[CHGNet 0.3.0 (machine-learned potential)] SrPt5 (P6/mmm), +2.4% biaxial strain in the (10-10) plane: energy relative to the unstrained cell = 11.72 meV/atom, mean in-plane stress, positive in tension = 3.911 GPa
[PET-OMat-S (machine-learned potential)] Mn6V3NbTa2 (Cmmm), biaxial ε_∥ = +3%, (010) plane: energy relative to the unstrained cell = 23.19 meV/atom, mean in-plane stress, positive in tension = 8.950 GPa
[r2SCAN meta-GGA] beta-TaNO (P21/c), -2% biaxial strain in the (001) plane: energy relative to the unstrained cell = 16.06 meV/atom, mean in-plane stress, positive in tension = -12.36 GPa
[HSEsol] IrMn3Hf2 (R-3m), biaxial ε_∥ = -3%, (11-20) plane (remark: not the ground state; doubtful): energy relative to the unstrained cell = 31.27 meV/atom, mean in-plane stress, positive in tension = -10.74 GPa
[DFT (PBEsol)] calcite-type zinc carbonate, under biaxial strain of -3% in the (11-20) plane, other dimensions fixed: energy relative to the unstrained cell = 16.68 meV/atom, mean in-plane stress, positive in tension = -10.36 GPa
[r2SCAN meta-GGA] Zn2Mg3Se2Te3 (R3m), under biaxial strain of +3% in the (10-10) plane, other dimensions fixed: energy relative to the unstrained cell = 16.34 meV/atom, mean in-plane stress, positive in tension = 2.832 GPa
[PBEsol+D3(BJ)] Ga2TeS (P63mc), biaxial ε_∥ = +0.8%, (0001) plane: energy relative to the unstrained cell = 0.957 meV/atom, mean in-plane stress, positive in tension = 0.723 GPa
[PET-MAD-S 1.6+D3(BJ) (machine-learned potential)] GaAl2P3 (I-4m2), -2% biaxial strain in the (001) plane: energy relative to the unstrained cell = 6.710 meV/atom, mean in-plane stress, positive in tension = -2.743 GPa